DFT results

1. AgAuCu3In (space group P-3m1, No. 164), P-3m1 site ordering, fraction of unlike pairs = 0%: r2SCAN+D3(BJ)-ATM+SOC calculated VBM–CBM gap 0.00 eV
2. SrMn2F6 (space group P-31m, No. 162): mBJ magnetic moment per atom 1.11 Bohr magnetons per atom
3. Mo2NiPt (space group Pmm2), at 6 GPa: r2SCAN distance from molybdenum to the furthest atom in its first coordination sphere 2.816 angstrom, volume change -2.066 %
4. InPO (space group C2/m, No. 12): HSE06+D3(BJ) calculated smallest valence-to-conduction band gap at the same k-point 1.919 eV
5. InSiTe3 (space group P-31m, No. 162), [11-20]–[1-100] shear strain: +1.5%: rev-vdW-DF2 optical transition energy (median) 2.693 eV, energy difference ΔE with respect to the unstrained lattice 0.530 meV atom⁻¹, shear stress 0.363 GPa
6. BaAg2SiS3Se (space group Cmm2, No. 35): mBJ harmonic mean of the directional hole effective masses 0.629 m_0
7. CsInVCl6 (space group P312, No. 149), udud magnetic order: PBEsol largest local magnetic moment (spin contribution) 2.458 μ_B, relative energy (FM start = 0) 0.002 meV per V atom
8. BaZnCd6 (space group P4/mmm, No. 123): HSE06 DOS within ~0.2 eV of E_F 0.433 states/eV per atom
9. Ta4MoTe10 (space group R3m, No. 160): r2SCAN (remark: doubtful: it includes the strain energy of another functional's geometry) heat of formation -0.37 eV atom⁻¹
10. HgN4H8Cl2 (space group C2/m, No. 12), in the unit cell of ZnN4H8Cl2: HSE06 nearest-neighbor distance averaged over all atoms 1.289 angstrom, Hg-site bond length averaged over the 4 nearest neighbours 2.390 angstrom
11. Ti4InGaC2 (space group R-3m, No. 166): r2SCAN ρ 5.803 g/cm^3, nearest-neighbor distance averaged over all atoms 2.316 angstrom, a-axis length 3.101 angstrom, unit cell dimension c 41.24 angstrom, Ti-site bond length averaged over the 3 nearest neighbours 2.116 angstrom
12. Pt2ZnSn4 (space group R-3m, No. 166): r2SCAN ρ 10.12 g/cm^3, nearest-neighbor distance averaged over all atoms 2.700 angstrom, a-axis length 4.455 angstrom, unit cell dimension c 26.65 angstrom, Zn-site bond length averaged over the 8 nearest neighbours 2.844 angstrom